Ti2TcIn in Fm-3m; DFT-r2SCAN; volumetric mass density: 7.69 g/cm^3; E_coh: 4.82 eV/atom; N(EF): 0.42 per eV per atom
BaMnS3 in P63/mmc; r2SCAN+rVV10; volume per atom: 21.9 Å³ per atom
PHF4 in Cmcm; r2SCAN+D4; volumetric mass density: 2.45 g/cm^3
Fe2Ga in I4/mcm; DFT-PBE; volumetric mass density: 7.66 g/cm^3; energy relative to the most stable decomposition products: 253 meV per atom; E_coh: 4.04 eV/atom; N(EF): 0.57 per eV per atom
Th2IrP2 in I4/mmm; DFT-r2SCAN; volumetric mass density: 10.44 g/cm^3; energy relative to the most stable decomposition products: 246 meV per atom; E_coh: 6.45 eV/atom; N(EF): 0.45 per eV per atom
LiCr2VO7 in P1; r2SCAN+U; volumetric mass density: 3.59 g/cm^3
ordered Cs0.4K0.6ZnAs in P-6m2; r2SCAN+rVV10; volumetric mass density: 4.38 g/cm^3; energy relative to the most stable decomposition products: 2 meV per atom; E_coh: 2.45 eV/atom
LuYCl6 in C2; DFT-PBE; magnetization M: 0.00 μB per atom
Cs2CuGaCl6 in R3m; r2SCAN+rVV10; magnetization M: 0.00 μB per atom
CsMg4Bi3 in P4/mmm; HSEsol; computed Eg: 1.06 eV
CrThI4Br2 in C2/c; r2SCAN+U; volume per atom: 41.6 Å³ per atom
Mn2TiRuO6 in R3; r2SCAN+U; volume per atom: 10.9 Å³ per atom